PBEsol run on Mo2Ti3Hf2N7 [R3m], on the lattice of Cr2Ti3Hf2N7 finished: D(E) averaged from about 0.4 eV below to about 0.4 eV above E_F = 0.442 states/eV per atom
PBEsol run on Li₃MgMo₂Pd₁₈ [I4mm, no. 107] finished: D(E) averaged from about 0.4 eV below to about 0.4 eV above E_F = 0.888 states/eV per atom
r²SCAN run on Mo₄Cr₃WMn₄Si₄ [P4̄3m, no. 215] finished: D(E) averaged from about 0.4 eV below to about 0.4 eV above E_F = 0.885 states/eV per atom
r²SCAN run on Fe₅PtPdNi [Imma, no. 74] finished: D(E) averaged from about 0.4 eV below to about 0.4 eV above E_F = 0.692 states/eV per atom, spin polarization ratio near the Fermi energy = -61.98 %, largest atomic spin magnetic moment = 2.983 Bohr magnetons
r²SCAN run on Zr₅NbC₅ [C2/m, no. 12], +1.5% axial strain along [001] at fixed cross-section finished: D(E) averaged from about 0.4 eV below to about 0.4 eV above E_F = 0.317 states/eV per atom, strain energy = 3.792 meV/atom, stress along the uniaxial loading direction (positive for tension) = 5.793 GPa
rev-vdW-DF2 run on Ta₂WVTe₈ [P3m1, no. 156], +0.8% (0001) biaxial strain (remark: doubtful) finished: D(E) averaged from about 0.4 eV below to about 0.4 eV above E_F = 0.551 states/eV per atom, strain energy = 1.181 meV/atom
r²SCAN run on FeCoNi₆ [Cmcm, no. 63], +1% (010) biaxial strain finished: D(E) averaged from about 0.4 eV below to about 0.4 eV above E_F = 0.864 states/eV per atom, spin polarization ratio near the Fermi energy = -68.46 %, largest atomic spin magnetic moment = 3.200 Bohr magnetons, strain energy = 1.866 meV/atom, mean in-plane normal stress in the tension-positive convention = 2.494 GPa
SG4 run on Ta₄MoSe₁₀ [R3m, no. 160] finished: D(E) averaged from about 0.4 eV below to about 0.4 eV above E_F = 0.531 states/eV per atom